DFT results

CF4 (space group C2/c, no. 15), at 4 GPa
functional: vdW-DF-C09
lowest zone-center optical phonon frequency (negative if imaginary): 86.75 cm⁻¹

Pd3TeSe5 (space group R3)
functional: r2SCAN+D3(BJ)
formation enthalpy: -0.33 eV atom⁻¹

La6Bi3PSe2 (space group C2/m, no. 12)
functional: HSE06 hybrid DFT
formation enthalpy: -1.68 eV atom⁻¹

Co2Al3 (space group P-3m1, no. 164), +1% biaxial strain in the (11-20) plane
functional: r2SCAN meta-GGA
volume per atom: 13.5 Å³ per atom

CoPt2Ni9 (space group P-3m1, no. 164)
functional: SOGGA11
density of states within about 0.4 eV of the Fermi energy: 1.528 states/eV per atom
spin polarisation of the electronic states near the Fermi level: -53.37 %
maximum spin magnetic moment on a single atom: 1.788 Bohr magnetons

Ga2Al2Te5Se (space group P1)
functional: DFT-LDA
remark: doubtful: it includes the strain energy of another functional's geometry
formation enthalpy: -0.37 eV atom⁻¹

La3Ni2N3P2 (space group I4/mmm, no. 139)
functional: MACE-MPA-0 (machine-learned potential)
remark: without LO-TO splitting
highest-frequency Γ mode without LO–TO splitting: 675 cm⁻¹

MnNbCo4 (space group F-43m, no. 216)
functional: GGA-PBEsol
density of states within about 0.2 eV of the Fermi energy: 1.133 states/eV per atom
spin polarisation of the electronic states near the Fermi level: -45.36 %
maximum spin magnetic moment on a single atom: 3.229 Bohr magnetons

Na2Sn3GeTe6 (space group C2/m, no. 12)
functional: PET-OMAD-S (machine-learned potential)
lowest zone-center optical phonon frequency (negative if imaginary): -36.63 cm⁻¹

Fe12Co3Ni (space group Pm-3m)
functional: HSE06 hybrid DFT
net spin moment: 2.51 Bohr magnetons per atom

Y5SeP4 (space group R-3m, no. 166), on the lattice of Sc5SeP4
functional: r2SCAN meta-GGA
avg. NN distance r_NN: 2.650 angstrom
avg. NN distance at the Y site (6 neighbors): 2.675 angstrom

Sn2ZrS4Te2 (space group P-3m1, no. 164), -2.25% uniaxial strain along [11-20]
functional: r2SCAN+rVV10
density of states within about 0.2 eV of the Fermi energy: 0.267 states/eV per atom
strain energy E_s: 3.340 meV per atom
σ_uniaxial (tensile > 0): -1.998 GPa

C7H7IN2Te (space group P-1, no. 2), at 2 GPa
functional: HSE06+D3
calculated E_g^dir: 3.353 eV

C9H8ClNO3 (space group P-1, no. 2), at 3 GPa
functional: r2SCAN+D3(BJ)
calculated E_g^dir: 3.064 eV

AlB3Sb4 (space group R3m, no. 160)
functional: DFT-LDA
density of states within about 0.2 eV of the Fermi energy: 0.100 states/eV per atom

SrMnIn3 (space group Pm-3m, no. 221), +1% uniaxial strain along [001]
functional: r2SCAN meta-GGA
net spin moment: 0.00 Bohr magnetons per atom